With r²SCAN with spin-orbit coupling, self-consistent, we obtain for VIrSi (vanadium iridium silicide) (#62) a MAE per unit volume K in r2SCAN with self-consistent spin-orbit coupling of 0.77 MJ/m³ and a self-consistent r2SCAN magnetic anisotropy energy per magnetic atom of 0.201 meV.

With r²SCAN with spin-orbit coupling, self-consistent, we obtain for Fe5RhN4 (iron rhodium nitride) (#115) a MAE per unit volume K in r2SCAN with self-consistent spin-orbit coupling of -1.43 MJ/m³ and a self-consistent r2SCAN magnetic anisotropy energy per magnetic atom of -0.168 meV.

Calculations on Ta2MnFe3 (P63/mmc) with r²SCAN with spin-orbit coupling, self-consistent yield a MAE per unit volume K in r2SCAN with self-consistent spin-orbit coupling of -7.62 MJ/m³ and a self-consistent r2SCAN magnetic anisotropy energy per magnetic atom of -0.963 meV.

Calculations on LiCa3RuO6 (lithium calcium ruthenium oxide) (#167) with r²SCAN with spin-orbit coupling, self-consistent yield a MAE per unit volume K in r2SCAN with self-consistent spin-orbit coupling of -0.14 MJ/m³ and a self-consistent r2SCAN magnetic anisotropy energy per magnetic atom of -0.116 meV.

With r²SCAN with spin-orbit coupling, self-consistent, we obtain for Ca3AgOsO6 (calcium silver osmium oxide) (#167) a MAE per unit volume K in r2SCAN with self-consistent spin-orbit coupling of 12.56 MJ/m³ and a self-consistent r2SCAN magnetic anisotropy energy per magnetic atom of 11.096 meV.

Calculations on SrLaFeO4 (strontium lanthanum iron oxide) (#107) with r²SCAN with spin-orbit coupling, self-consistent yield a MAE per unit volume K in r2SCAN with self-consistent spin-orbit coupling of 0.13 MJ/m³ and a self-consistent r2SCAN magnetic anisotropy energy per magnetic atom of 0.079 meV.

With r²SCAN with spin-orbit coupling, self-consistent, we obtain for Ta2Co5Ir intermetallic (#123) a MAE per unit volume K in r2SCAN with self-consistent spin-orbit coupling of 1.68 MJ/m³ and a self-consistent r2SCAN magnetic anisotropy energy per magnetic atom of 0.209 meV.

With r²SCAN with spin-orbit coupling, self-consistent, we obtain for BaMnGe (barium manganese germanide) (#129) a MAE per unit volume K in r2SCAN with self-consistent spin-orbit coupling of 0.13 MJ/m³ and a self-consistent r2SCAN magnetic anisotropy energy per magnetic atom of 0.066 meV.

Calculations on Ba2FeOsO6 (barium iron osmium oxide) (#225) with r²SCAN with spin-orbit coupling, self-consistent yield a MAE per unit volume K in r2SCAN with self-consistent spin-orbit coupling of 7.50 MJ/m³ and a self-consistent r2SCAN magnetic anisotropy energy per magnetic atom of 3.049 meV.

With r²SCAN with spin-orbit coupling, self-consistent, we obtain for FeNiPt2 intermetallic (#123) a MAE per unit volume K in r2SCAN with self-consistent spin-orbit coupling of -2.63 MJ/m³ and a self-consistent r2SCAN magnetic anisotropy energy per magnetic atom of -0.444 meV.

With r²SCAN with spin-orbit coupling, self-consistent, we obtain for Ba2MnPoO6 (#225) a MAE per unit volume K in r2SCAN with self-consistent spin-orbit coupling of 0.45 MJ/m³ and a self-consistent r2SCAN magnetic anisotropy energy per magnetic atom of 0.396 meV.

Calculations on RbBiFe2O5 (rubidium bismuth iron oxide) (#123) with r²SCAN with spin-orbit coupling, self-consistent yield a MAE per unit volume K in r2SCAN with self-consistent spin-orbit coupling of -1.47 MJ/m³ and a self-consistent r2SCAN magnetic anisotropy energy per magnetic atom of -0.549 meV.

Calculations on Cd2Os2O7 (cadmium osmium oxide) (#227) with r²SCAN with spin-orbit coupling, self-consistent yield a MAE per unit volume K in r2SCAN with self-consistent spin-orbit coupling of 0.22 MJ/m³ and a self-consistent r2SCAN magnetic anisotropy energy per magnetic atom of 0.091 meV.

Calculations on FeIrF6 (R-3) with r²SCAN with spin-orbit coupling, self-consistent yield a MAE per unit volume K in r2SCAN with self-consistent spin-orbit coupling of 0.17 MJ/m³ and a self-consistent r2SCAN magnetic anisotropy energy per magnetic atom of 0.105 meV.

Calculations on TaMnSi (Pnma) with r²SCAN with spin-orbit coupling, self-consistent yield a MAE per unit volume K in r2SCAN with self-consistent spin-orbit coupling of 0.45 MJ/m³ and a self-consistent r2SCAN magnetic anisotropy energy per magnetic atom of 0.116 meV.

Calculations on hexagonal FeInO3 with r²SCAN with spin-orbit coupling, self-consistent yield a MAE per unit volume K in r2SCAN with self-consistent spin-orbit coupling of 0.98 MJ/m³ and a self-consistent r2SCAN magnetic anisotropy energy per magnetic atom of 0.360 meV.